Calculated properties

With DD-PBE0, we obtain for interstitial oxygen in amorphous indium gallium zinc oxide (In:Ga:Zn = 3:1:2) (where the defect of charge 0 is a peroxide species, first O coordinated to Ga at 1.86 Å and In at 2.27 Å, second to Zn at 2.02 Å and In at 2.32 Å) (remark: a learned potential made the glass; not checked against measurements, and a related check on crystals missed; a single hole may be bound too weakly; one site in one model) an effective Hubbard correlation energy U of the defect of -1.07 eV.

Calculations on antisite Si on the C sublattice complexed with a Ti atom occupying a Si lattice site in 4H-SiC (4H polytype, charge 0, on the C site with 4 Si at 1.89 Å and the Si site with 4 C at 1.88 to 1.89 Å, atom: Si with 3 Si at 2.17 to 2.18 Å and 1 Ti at 2.35 Å, part of the defect) with HSE06 ΔSCF on r2SCAN geometries (remark: such values missed their lab check; the frozen core may make Si's shifts 10 to 20% too large) yield a ΔEB(Si 2p) relative to the perfect-crystal Si site average of -3.23 eV.

Calculations on a gain peak (mostly the bend of OH bonded to three Al) in the infrared difference spectrum (after less before, reacting groups only, field normal to the surface, 20 cm-1 line width) of the step O-SiMe3* + AlMe3 → O-AlMe2* + SiMe4 (earlier: SiMe3(NMe2) binds at O-H and loses NMe2 as HNMe2) on OH-terminated α-Al2O3(0001) with 15.3 bridging OH nm⁻² (cell area 1.4 nm²) with r2SCAN+rVV10 (remark: not checked against measurements; the product may have lower forms) yield an integrated absorption intensity A gained per cell, as for one IR line of equal height of 8.2 km/mol.

With r2SCAN ΔSCF on r2SCAN+rVV10 geometries, we obtain for a C atom (in C5H5; bonded to H and 2 C, and to Al of the surface) of the adsorbed product of the step CoCp2 → Co(C5H5)* + C5H5* on bare Al(111) (coverage 0.91 per nm²) (remark: not checked against measurements; the product may have lower forms) a C 1s BE shift from C with 4 bonded H neighbors in CH4 vapor (WF of the adsorbate-free surface added) of -2.52 eV, a carbon 1s chemical shift (initial-state part, relative to carbon bonded to 4 H in CH4 vapour, after adding the work function of the surface without adsorbates) of 1.24 eV and a final-state (FS) term of the C 1s CLS (ref. C bound to 4 H in CH4 gas, adsorbate-free surface WF added) of -3.76 eV.

With RPBE, we obtain for a lone Cu adatom on two epitaxial Mo monolayers strained to the in-plane lattice of the underlying Ru(0001) (remark: the same calculation in r2SCAN+rVV10 missed its lab check on metal adatoms; a lower site may have been missed; the adatom is partly embedded, or the surface buckles under it; probably depends on the cell's size; the added element's arrangement is assumed) an Eb of the adatom relative to the free atom (negative = bound) of -2.981 eV.

With PBE0-D3(BJ)/SMD//B3LYP-D4, we obtain for attack by H2O2, with retention of its O–O bond, that ruptures the Hf–O bond of a HfF3-OHf(OH)3 cluster representing HfO2 in aqueous medium (3 extra explicit H2O, [etchant] = 1 M, incoming ligand coordinates to the metal first) (remark: this method missed its lab check; the change with temperature is unreliable; the metal has fewer neighbors than in many solids, so may react far more easily than its film; the metal may hold too few waters; ωB97M-V's barriers on metals are below measured ones; forms with a further bridge, which can be much lower, were left out) a log10 of the per-bond transition state theory rate in s⁻¹ at 80 °C in 1 M etchant of 4.5.

Calculations on the band of the torsion of CH3 bonded to three Mo (mixed with the rock of CH3 bonded to three Mo; one mode per cell) at the reacting site before the step Me* + H* → CH4 (earlier: CH4 dissociates at a bond to H) on adsorbate-free Mo(110) (cell area 1.1 nm²) with r2SCAN+rVV10 (remark: not checked against measurements) yield an IR intensity per cell from the dynamic dipole normal to the surface of 0.0 km/mol.

With HSE06 on r2SCAN geometries, we obtain for an O atom (bonded to 2 In, 1 Ga and 1 Zn; to 1 In, 1 Ga and 1 Zn without the defect; 3.80 Å from the defect) at interstitial H (charge -1; as a hydroxyl; nearest metals Zn at 2.4 Å, In at 2.6 Å, In at 2.7 Å, Ga at 2.9 Å and Zn at 2.9 Å) in amorphous phase of In-Ga-Zn-O with 1:1:2 cation stoichiometry (remark: such values missed their lab check; a learned potential made the glass; it may ionize in a larger cell; metals trap two of the electrons, and in HSE06 such forms are almost never as stable as charge +1; includes a lasting rearrangement of the glass) a nuclear quadrupole coupling constant C_Q of ¹⁷O of 3.07 MHz.

Calculations on an O atom (of a hydroxyl; neighbours Ga at 1.97 Å (which has 5 O), In at 2.13 Å (4 O), In at 2.60 Å (6 O); H at 0.988 Å; 0.99 Å from the defect) at interstitial H (charge +1; as a hydroxyl; nearest metals Ga at 2.5 Å, In at 2.6 Å, In at 2.9 Å, In at 3.0 Å and In at 3.1 Å) in amorphous indium gallium oxide with an atomic In:Ga ratio of 3:1 with r2SCAN ΔSCF (remark: a learned potential made the glass; without the cell's charged background, about 0.2 eV higher per unit of positive charge) yield an O 1s XPS binding energy shift vs. the mean over O atoms in the defect-free film of 1.99 eV.

Calculations on Al-doped monoclinic Hf0.25Zr0.75O2 (P21/c) with Al on 12.5% of cation sites and charge-compensating vacancies on 3.12% of O sites (zero stress, one Zr21Hf7Al4O62 special quasirandom structure (SQS)) with HSE06 on r2SCAN+rVV10 geometries (remark: not checked against measurements) yield a calculated energy gap (counting any defect levels) of 5.27 eV.

With DFT-r2SCAN, we obtain for an O atom (bonded to 1 In, 1 Ga and 1 Zn; 3.73 Å from the defect) at an O vacancy holding one H (charge -1; as H on metal; the missing O was bonded to 2 In, 1 Ga and 1 Zn; nearest metals In at 1.7 Å, Zn at 2.2 Å, Ga at 2.3 Å, In at 3.1 Å and Ga at 3.4 Å) in amorphous phase of In-Ga-Zn-O with 2:3:1 cation stoichiometry (remark: not checked against measurements; a learned potential made the glass; it may ionize in a larger cell; metals trap two of the electrons, and in HSE06 such forms are almost never as stable as charge +1; without the cell's charged background, about 0.2 eV higher per unit of positive charge; with the core hole its sign may differ) a ΔEB(O 1s, initial state) with respect to the pristine-film O average of -0.15 eV and a change in the atom's initial-state O 1s binding energy on introducing the defect of 0.26 eV.

Calculations on an O atom (bonded to 2 In, 1 Ga and 1 Zn; 2.74 Å from the defect) at an O vacancy holding one H (charge -1; as H on metal; the missing O was bonded to 1 In, 1 Ga and 1 Zn; nearest metals Ga at 1.6 Å, In at 1.9 Å, Zn at 1.9 Å, Ga at 3.2 Å and In at 3.5 Å) in amorphous InGaZnO4 (cooled at 3 K/ps) with HSE06 on r2SCAN geometries (remark: such values missed their lab check; a learned potential made the glass; metals trap two of the electrons, and in HSE06 such forms are almost never as stable as charge +1; includes a lasting rearrangement of the glass) yield a nuclear quadrupole coupling constant C_Q of ¹⁷O of 2.48 MHz.

With r2SCAN+rVV10 with PBEsol's Born charges and ε∞, we obtain for BaZrO3 perovskite with 2 H_i and 1 V_Ba per 8 f.u. (lowest-total-energy arrangement found, relaxed lattice and positions, Pmm2, c ≥ b ≥ a pseudocubic, uniform single domain at 0 K, cell held fixed) (remark: not checked against measurements) a large-signal εr (E ∥ a, ±1 MV/cm) of 38.9, a P_ind along a at 1 MV/cm of 3.36 μC cm⁻² and an energy storage density at 1 MV/cm along the a axis of 1.67 J/cm³.

With harmonic transition-state theory on rev-vdW-DF2, we obtain for the reaction NiCp(NO)* → Ni(cyclo[CCHCHCHCH])(NO)* + H* on Ni/Si-terminated NiSi(111) precovered with 2.6 N(CH3)2 per nm² (surface cell area 1.16 nm²) (remark: this method missed its lab check on clean surfaces' barriers; the layer rearranges into a higher form than its reference, and a lower one may exist; a lower path may have been missed; may be too fast, as any rise to the separated fragments isn't counted) a log10 γ (reaction probability per gas-phase collision with the surface, no blocking by the layer, 300 °C) of -0.1.

With DD-PBE0 on HSE06 geometries, we obtain for antisite Ga on the As sublattice complexed with a Te atom occupying an As lattice site in GaAs (charge 0, spin 1/2, about Cs symmetry, nucleus: Ga with 4 Ga at 2.38 to 2.56 Å, part of the defect and with the most spin) (remark: the isotropic part lacks core polarization) a ⁶⁹Ga isotropic hyperfine coupling of -34.7 MHz and a ⁶⁹Ga anisotropic hyperfine parameter b (A∥ = a + 2b) of 67.9 MHz.

Calculations on an N atom (bonded to 2 H at 1.01 Å and 1 Si at 1.70 Å; bonded to the added H; 1.6 Å into the amorphous Si3N4 from the interface at the N face (000-1) of GaN) at interstitial H (charge +1; 1.9 Å into the amorphous Si3N4 from the interface at the N face (000-1) of GaN) in a stack of Si3N4 on the polar faces of GaN with r2SCAN ΔSCF on HSE06 geometries (remark: atoms' shifts narrowly missed their lab check; one small model of the interface; includes this model's interface dipole) yield a N 1s XPS peak shift towards higher binding energy from the mean peak position inside defect-free GaN of 1.19 eV.

With r2SCAN on HSE06 geometries, we obtain for Hf on La's site next to Y on La's site in hexagonal La2O3 in P-3m1 (charge 0, spin 1/2, about C1 symmetry, nucleus: La with 7 O at 2.34 to 2.67 Å, 6.59 Å from the atom with the most spin) (remark: the isotropic part lacks core polarization) an isotropic hyperfine constant a_iso of ¹³⁹La of 18.0 MHz and a lanthanum-139 axial hyperfine parameter b (with A∥ = a + 2b) of -0.44 MHz.

Calculations on an unsupported (100) nanosheet comprising 6 cationic layers of antipolar Pbca-Hf0.5Zr0.5O2 (10.0 x 5.2 x 5.1 Å reference cell for hkl, interleaved Hf and Zr planes, top and bottom surfaces each with 2 HF adsorbed per 27 Å² cell) with r2SCAN+rVV10 (remark: not checked against measurements; the bare film is only metastable; sensitive to the arrangement of H) yield an ionisation potential shift relative to the clean slab (measured from the bulk valence band maximum, averaged over the two faces) of 0.21 eV.

With rev-vdW-DF2//r2SCAN+rVV10, we obtain for the etch reaction 1/2 Ga2O3(s) + 3 HCl(g) + 2 PEt3(g) → GaCl3(PEt3)2(g) + 1.5 H2O(g) of periodic bulk crystal of Ga2O3 in C2/m (remark: only r2SCAN+rVV10 has a lab check's verdict) an overall reaction energy per atom removed of -2.37 eV.

With r2SCAN+rVV10//rev-vdW-DF2, we obtain for Al(CH3)2Cl* → Al(CH3)2* + Cl* on F-precovered, Al-terminated Al3Ta(110) (15.1 F/nm²) (surface cell area 1.4 nm²) (remark: the same calculation in rev-vdW-DF2 missed its lab check on clean surfaces' barriers; the layer has a lower arrangement that the search missed; the surface itself rearranges; counts from the reactant's rearranged layer; the search may have missed a lower arrangement of the layer; may include a further rebuilding of the surface; any barrier to entering the layer is left out) an ETS relative to the gas-phase reactant of -1.96 eV.

With PBEsol on HSE06 geometries, we obtain for a Sr atom occupying a Ga lattice site in GaN (charge +1, spin 1, about Cs symmetry, nucleus: Sr with 5 N at 2.30 to 3.00 Å, part of the defect, 2.34 Å from the atom with the most spin) (remark: the sign means little, as η is near 1) an electric quadrupole coupling constant of strontium-87 of 43.2 MHz.

With DFT-HSE06, we obtain for a B atom occupying a Si lattice site complexed with interstitial Li in α-quartz SiO2 (charge -1, spin 1/2, about C1 symmetry, nucleus: O with 2 Si at 1.59 to 1.66 Å, 1.66 Å from the atom with the most spin) (remark: this charge is never the stable one) a principal component of A(¹⁷O) with the smallest absolute value of -21.8 MHz, a ¹⁷O HFC principal value Aii (second largest in magnitude) of -22.0 MHz, a ¹⁷O principal hyperfine coupling constant (largest in magnitude) of -31.5 MHz and a core contribution to the ¹⁷O Fermi contact term of 1.95 MHz.

Calculations on antisite N on the O sublattice complexed with antisite N on the O sublattice in sinoite (Si2N2O) (Q = +1, S = 1/2, point group ~Cs) with DFT-HSE06 yield a sum of N atomic spin populations of 0.96 electrons, a sum of O atomic spin populations of 0.01 electrons and a sum of Si atomic spin populations of 0.03 electrons.

Calculations on the band of the antisymmetric C-H stretch of CH3 bonded to Si (6 modes per cell) at the reacting site after the step Ge-H* + SiMe3(NMe2) → Ge-SiMe3* + HNMe2 on Ge(111), with one H on each top Ge atom (1.2 nm² cell) with r2SCAN+rVV10 (remark: the product may have lower forms) yield a ν̃_harm of the band's lowest-wavenumber component of 3086 1/cm and a ν̃_harm of the band's highest-wavenumber component of 3110 1/cm.